Computed values

orthorhombic Nb14WPt (space group Cmmm), C_i (q = 0) defect, 32-atom cell | hybrid DFT (HSE06) | density of states within about 0.4 eV of the Fermi energy: 0.739 states/eV per atom
rhombohedral elemental bismuth (space group R-3m) | PBEsol+SOC (remark: doubtful) | density of states within about 0.4 eV of the Fermi energy: 0.211 states/eV per atom
trigonal Sc6RuTe2 (space group P31m), Mo_Sc defect (11-fold site), 1 in 18 | r2SCAN+SOC | density of states within about 0.4 eV of the Fermi energy: 0.767 states/eV per atom
tetragonal Sr2IrAuC (space group P4/mmm), P_C defect, 1 in 6 | DFT (r2SCAN) | density of states within about 0.4 eV of the Fermi energy: 0.336 states/eV per atom
cubic TiMo2Al (space group F-43m) | OFR2 | density of states within about 0.4 eV of the Fermi energy: 0.902 states/eV per atom
tetragonal Mn5NiS8 (space group I-4m2), Co_Mn defect (6-fold site), 1 in 10 | hybrid DFT (HSE06) (remark: doubtful: it relaxed to a cell whose proportions differ from the given one's by over 8%) | density of states within about 0.4 eV of the Fermi energy: 0.063 states/eV per atom | spin polarization near the Fermi level: 84.31 % | net spin magnetization integrated over the cell: 14 μB | maximum atom-resolved spin moment: 4.372 μB
orthorhombic Zr5Ge3 (space group Fmmm), V_Zr (q = 0) defect (site 1 of 3), 32-atom cell | hybrid DFT (HSE06) | density of states within about 0.4 eV of the Fermi energy: 0.652 states/eV per atom
triclinic Sc5GeSe5 (space group P-1), Sc_i (q = 0) defect, 33-atom cell | hybrid DFT (HSE06) | density of states within about 0.4 eV of the Fermi energy: 0.285 states/eV per atom
cubic BaPdIn (space group P213) | DFT-LDA | density of states within about 0.4 eV of the Fermi energy: 0.657 states/eV per atom
triclinic Pd4AlGaS6 (space group P1) | r2SCAN-L | density of states within about 0.4 eV of the Fermi energy: 0.323 states/eV per atom
CaAuBi2 (space group P4/nmm), neutral Au vacancy, 32-atom cell | hybrid DFT (HSE06) | density of states within about 0.4 eV of the Fermi energy: 0.473 states/eV per atom
A15 Nb3Pt (space group Pm-3n), Pd substituting for Nb, 1 in 24 | DFT (r2SCAN) | density of states within about 0.4 eV of the Fermi energy: 0.929 states/eV per atom
Ti3AlC (space group R-3m), Bi substituting for Ti, 1 in 21 | hybrid DFT (HSE06) | density of states within about 0.4 eV of the Fermi energy: 0.491 states/eV per atom
tetragonal rubidium copper trifluoride (RbCuF3) (space group P4/mbm) | hybrid DFT (HSE06) | density of states within about 0.4 eV of the Fermi energy: 0.188 states/eV per atom
HfWN2 (space group P-6) | DFT (PBEsol) | density of states within about 0.4 eV of the Fermi energy: 0.162 states/eV per atom
orthorhombic Ta4SiC2 (space group Cmcm), H_i (q = 0) defect, 42-atom cell | r2SCAN-L | density of states within about 0.4 eV of the Fermi energy: 0.374 states/eV per atom
Ca4Ga8Sn3Ge (space group I4/mmm) | OFR2 | density of states within about 0.4 eV of the Fermi energy: 0.451 states/eV per atom
rhombohedral Ca2Mg3Ga (space group R-3m) | TM | density of states within about 0.4 eV of the Fermi energy: 0.614 states/eV per atom
trigonal RhCu2Al3 (space group P-3m1), Al_Rh (q = 0) defect, 36-atom cell | hybrid DFT (HSE06) | density of states within about 0.4 eV of the Fermi energy: 0.207 states/eV per atom
monoclinic Si6C5Ge (space group Pm) | DFT-LDA | density of states within about 0.4 eV of the Fermi energy: 0.080 states/eV per atom
tetragonal MgNbGa2 (space group P4/mmm), V_Mg (q = 0) defect, 32-atom cell | DFT (PBEsol) | density of states within about 0.4 eV of the Fermi energy: 0.523 states/eV per atom
trigonal NbW3Se7Te (space group P3m1), P_Se defect (site 4 of 7), 1 in 21 | GFN1-xTB (tight binding) | density of states within about 0.4 eV of the Fermi energy: 0.410 states/eV per atom
CuAu-type NbIr, Ag_Ir defect, 1 in 16 | DFT-LDA | density of states within about 0.4 eV of the Fermi energy: 0.783 states/eV per atom
tetragonal Ag9Ga2Sn (space group P4/mmm), V_Ag (q = 0) defect (site 2 of 4), 24-atom cell | DFT (PBEsol) (remark: doubtful) | density of states within about 0.4 eV of the Fermi energy: 0.346 states/eV per atom
cubic V6TeSe (space group Pm-3) | r2SCAN-L | density of states within about 0.4 eV of the Fermi energy: 0.659 states/eV per atom
rhombohedral Pd3Au3Ag3InSn5 (space group R3) | DFT (r2SCAN) | density of states within about 0.4 eV of the Fermi energy: 0.278 states/eV per atom
tetragonal Sc9HfAl2 (space group P4/mmm), Sc_Al (q = 0) defect, 24-atom cell | DFT (r2SCAN) | density of states within about 0.4 eV of the Fermi energy: 1.280 states/eV per atom
orthorhombic Ru6GeSi5 (space group Pmmm) | hybrid DFT (HSE06) | density of states within about 0.4 eV of the Fermi energy: 0.116 states/eV per atom
tetragonal HfPt6Ga (space group P4/mmm) | hybrid DFT (HSE06) | density of states within about 0.4 eV of the Fermi energy: 0.400 states/eV per atom
tetragonal BaCu2Sb2 (space group P4/nmm) | DFT (r2SCAN) | density of states within about 0.4 eV of the Fermi energy: 0.308 states/eV per atom
Ru5Ir2Ni3 (space group P3m1), Mo substituting for Ru (site 5 of 5), 6.67% Mo | DFT (PBEsol) | density of states within about 0.4 eV of the Fermi energy: 1.134 states/eV per atom | spin polarization near the Fermi level: -20.79 % | net spin magnetization integrated over the cell: 4.466 μB | maximum atom-resolved spin moment: 0.632 μB
monoclinic Sc6SeS5 (space group C2/m), P_S defect (site 2 of 3), 1 in 20 | BEEF-vdW | density of states within about 0.4 eV of the Fermi energy: 0.549 states/eV per atom